1. non-crystalline Al2O3 with 7.2 surface OH groups per square nanometer, H2 adsorbed on a full inhibitor layer of ethanethiol (bound by EtSH + OH* → C2H5S* + H2O; 4.5 per nm²), 1.11 nm² cell: transition-state theory on optB88-vdW//r²SCAN+rVV10 (remark: r2SCAN+rVV10 missed its lab check on layers' densities and losses; one patch of a glass that a learned potential made; the slab has a lower form) log10 of the molecular desorption rate constant in s⁻¹ at 150 °C 12.9, log10 of the molecular desorption rate constant in s⁻¹ at 250 °C 12.9, log10 of the molecular desorption rate constant in s⁻¹ at 350 °C 12.9, log10 of the molecular desorption rate constant in s⁻¹ at 450 °C 12.8
2. cyclo[C(CHC)CHCHCHCH] surface species on ruthenium (10-11): optB88-vdW//rev-vdW-DF2 (remark: the same calculation in rev-vdW-DF2 missed its lab check) E_f (vs. CH4(g), H2(g)) 5.42 eV
3. baddeleyite-type hafnium oxide, C-Lu pair (C_{O}–Lu_{Hf}), charge +2, at a 3-fold site of O, C1 symmetry, local vibrational mode: the highest of 2, mainly a stretch of O-C: r²SCAN (remark: its lab check passed, but had no case like this) harmonic vibrational frequency shift on substituting ¹³C for the defect's ¹²C -25.5 cm-1, ¹⁶O → ¹⁸O isotope shift of the harmonic frequency for an O atom 1.37 Å from the defect C atom -20.1 cm-1
4. amorphous Si3N4 with 4.3 NH2 and 4.3 NH per nm², reaction N-H* + AlHMe2 → N-AlMe2* + H2 (AlHMe2 = hydridodimethylaluminium), 1.16 nm² cell: optB88-vdW//r²SCAN+rVV10 (remark: not checked against measurements; its edge-sharing tetrahedra may be unusually reactive; one patch of a glass that a learned potential made; the slab has a lower form) overall reaction energy, separated reactants to separated products -2.04 eV